DFT results

Calculations on Cu<sub>2</sub>SiSe<sub>3</sub> (No. 9) with DFT-PBEsol yield a calculated minimum vertical band gap of 0.299 eV.